Q: What does DFT-PBEsol give for a neutral Na-on-Ni antisite in Na2NiSnO4 [P2/m] (32-atom cell, from the pure elements)?
A: The E_f is -1.50 eV.

Task: estimate the DFT (LDA) result for the V_Ge^× defect (site 3 of 3) in monoclinic SnGe5Te6 [Pm] (24-atom cell, chemical potentials of the pure elements) (remark: doubtful: it includes the strain energy of another functional's geometry).
Answer: E_f 0.95 eV

Task: estimate the r²SCAN+SOC result for the V_Se^× defect (next to 4 Zn) in rhombohedral ordered Hg0.25Zn0.75S0.75Se0.25 [R3m] (48-atom cell, chemical potentials of the pure elements) (remark: doubtful: it includes the strain energy of another functional's geometry).
Answer: E_f 4.05 eV

Q: What does DFT (LDA) give for a neutral Y vacancy (next to 2 P, 1 Si and 3 Te) in Y4SiPTe2 [P2/m] (32-atom cell, from the pure elements) (remark: doubtful: it includes the strain energy of another functional's geometry)?
A: The E_f is 4.03 eV.

Q: What does DFT-PBEsol give for the v_N^× defect (next to 6 Zr) in trigonal Zr2VCN2 [P3m1] (24-atom cell, chemical potentials of the pure elements)?
A: The E_f is 3.57 eV.

Task: estimate the DFT-PBEsol result for the N_i^× defect in trigonal Sc3Pt2Ag3 [P31m] (24-atom cell, chemical potentials of the pure elements).
Answer: E_f -0.32 eV

Task: estimate the DFT-HSE06 result for a neutral Pt vacancy (site 3 of 4) in MoPt9In2 [P4/mmm] (24-atom cell, from the pure elements) (remark: doubtful: it includes the strain energy of another functional's geometry).
Answer: E_f 1.33 eV

Task: estimate the DFT (LDA) result for the V_P^× defect (next to 3 Al and 1 In) in orthorhombic InAl5P6 [C222] (24-atom cell, chemical potentials of the pure elements) (remark: doubtful: it includes the strain energy of another functional's geometry).
Answer: E_f 3.73 eV

Q: What does DFT-HSE06 give for the Zn_S^× defect (next to 1 Cd and 3 Zn) in monoclinic ordered Cd0.25Zn0.75S0.5Te0.5 [Pm] (32-atom cell, chemical potentials of the pure elements) (remark: doubtful: it includes the strain energy of another functional's geometry)?
A: The E_f is 4.14 eV.

Q: What does SCAN+rVV10 give for the Ge_Si^× defect in tetragonal ordered Hf2Ge0.5Si0.5 [I422] (24-atom cell, chemical potentials of the pure elements) (remark: doubtful: it includes the strain energy of another functional's geometry)?
A: The E_f is 0.00 eV.

Task: estimate the MACE-MPA-0 (machine-learned potential) result for the V_Li^× defect in trigonal LiIO3 (lithium iodate) [P3] (30-atom cell, chemical potentials of the pure elements).
Answer: E_f 4.21 eV

Q: What does DFT (LDA) give for the V_As^× defect (5-fold site) in tetragonal NpAs2 (neptunium diarsenide) [P4/nmm] (24-atom supercell, Np-rich conditions) (remark: doubtful: it includes the strain energy of another functional's geometry)?
A: The E_f is 2.30 eV.

Q: What does DFT-HSE06 give for the V_Cl^× defect in cubic cesium silver iron chloride (40-atom cell, chemical potentials of the pure elements) (remark: not the ground state; doubtful: it includes the strain energy of another functional's geometry)?
A: The E_f is 1.75 eV.

Task: estimate the r²SCAN+SOC result for the Y_i^× defect in rhombohedral Y3Zr3TaN8 [R-3m] (60-atom cell, chemical potentials of the pure elements) (remark: doubtful).
Answer: E_f -3.20 eV

Task: estimate the r²SCAN+rVV10 result for the V_Pb^× defect in trigonal Pb2GeBr6 [P-31m] (27-atom cell, chemical potentials of the pure elements) (remark: doubtful).
Answer: E_f 3.29 eV

Task: estimate the TM result for the Ga_Al^× defect (next to 3 N and 1 P) in rhombohedral ordered Ga1.25Al0.75NP [R3m] (48-atom cell, chemical potentials of the pure elements) (remark: doubtful: it includes the strain energy of another functional's geometry).
Answer: E_f 0.97 eV

Task: estimate the DFT-r2SCAN result for the V_Hg^× defect in monoclinic ordered Hg0.25Zn0.75S0.75Te0.25 [Cm] (32-atom cell, chemical potentials of the pure elements) (remark: doubtful).
Answer: E_f 0.43 eV

Task: estimate the DFT-HSE06 result for the V_Hf^× defect (next to 12 Al and 4 Hf) in monoclinic Hf3WAl8 [Cm] (36-atom cell, chemical potentials of the pure elements) (remark: doubtful: it includes the strain energy of another functional's geometry).
Answer: E_f 3.22 eV

Task: estimate the N12 result for the Ga_Sb^× defect in tetragonal In2GaAsSb2 [I-4m2] (30-atom cell, chemical potentials of the pure elements) (remark: doubtful: it includes the strain energy of another functional's geometry).
Answer: E_f 1.38 eV

Task: estimate the vdW-DF3-opt1 result for a neutral Pt-on-Ta antisite in Ta2PtAl3 [R-3m] (24-atom cell, from the pure elements).
Answer: E_f 0.51 eV

Task: estimate the DFT (LDA) result for the V_Ge^× defect (5-fold site) in tetragonal Ba2Pt4NiGe3 [P-4m2] (30-atom cell, chemical potentials of the pure elements) (remark: doubtful: it includes the strain energy of another functional's geometry).
Answer: E_f 1.90 eV

Task: estimate the DFT (LDA) result for the H_i^× defect in cubic CaCu6O8 [Fm-3m] (30-atom cell, chemical potentials of the pure elements) (remark: doubtful: it includes the strain energy of another functional's geometry).
Answer: E_f -1.33 eV

Q: What does DFT-r2SCAN give for the N_i^× defect in monoclinic Zr5N5O2 [C2/m] (36-atom cell, chemical potentials of the pure elements)?
A: The E_f is 2.30 eV.

Q: What does DFT-r2SCAN give for the Ag_i^× defect in trigonal Mg3Y3AuAgCu [P3] (27-atom cell, chemical potentials of the pure elements)?
A: The E_f is 1.32 eV.